## SiH4 adsorbed on Co(0001)
detailed balance with unit sticking on rev-vdW-DF2 results
remark: this method missed its lab check on binding energies; some starts fell apart, so it may be short-lived
log10 of the desorption rate constant in s⁻¹ at 200 °C: -5.7
log10 of the desorption rate constant in s⁻¹ at 300 °C: -2.1
log10 of the desorption rate constant in s⁻¹ at 400 °C: 0.3

## gaseous MoCl2Br2⁻, quartet, anion of: dibromodichloromolybdenum
ωB97X-D3(BJ) results
molybdenum–chlorine distance (centre to ligand): 2.295 angstrom
molybdenum–bromine distance (centre to ligand): 2.508 angstrom
Br–Mo–Br angle: 142 deg
Br–Mo–Cl angle: 100 deg
Cl–Mo–Cl angle: 115 deg

## molybdenum (space group Im-3m), sheared along [11-1] on (123), cell otherwise free to relax
DFT-r2SCAN results
strain along the plane normal under 21% shear: 4.9 %
strain along the plane normal under 24.5% shear: 5.7 %
strain along the plane normal under 26.2% shear: 6.0 %
strain along the plane normal under 28% shear: 6.3 %

## oxygen interstitial defect in a-In-Ga-O, In/Ga = 1/1, at a site where it rests at charge 0 as a peroxide ion, with O bonded to Ga at 1.89 Å, In at 2.21 Å, and O bonded to In at 2.15 Å, Ga at 2.27 Å, In at 2.37 Å
DFT-r2SCAN results
remark: a learned potential made the glass; not checked against measurements, and a related check on crystals missed; the RPA puts such levels lower in energy; one site in one model
(0/2-) CTL below the CBM: 0.76 eV